Computed values

With HSE06+D3(BJ), we obtain for Al5Sb3As2 (No. 119) a calculated VBM–CBM gap of 1.80 eV.
Calculations on Ta2O5 (No. 65) with HSE06@PBE yield a calculated VBM–CBM gap of 3.94 eV. When Ta2O5 (phase not stated) is measured, the band gap is 4.0 eV (n-type).